crystal & space group & system & functional & remark & electron effective mass [m_e] \\
\hline
RbScTe2 & R-3m & - & r2SCAN & - & 0.67 \\
ScIn2AlGaN5 & Cm & - & LDA & - & 0.24 \\
Al2 Si1 Te1 & I4̄2d & - & HISS & doubtful & 0.33 \\
ZrGe2O6 & P-31m & - & HSEsol & doubtful & 0.83 \\
Pb5 S3 Se3 Sn1 & Cm & - & PBEsol & doubtful: the gap is so narrow that the bands may be inverted & 0.14 \\
Bi4SnSiO10 & Cm & - & r2SCAN & - & 0.68 \\
ZrPd2O6 & P-31m & - & r²SCAN-L & - & 0.86 \\
Al5 As4 N1 & Cm & - & PBEsol & - & 0.12 \\
F6 Ga1 In1 Mn1 & P312 & - & HISS & - & 0.53 \\
Pt1 S1 Se3 Zr1 & Pm & free-standing 2D crystal, 1L nanosheet & r²SCAN+D3(BJ)-ATM & - & 0.41 \\
Br2 C1 Y2 & R3̄m & free-standing 2D crystal, 2 layers thick & r²SCAN+D3(BJ) & - & 0.37 \\
Cd1 Ge1 K2 S3 Se1 & Cm & - & PBEsol & - & 0.53 \\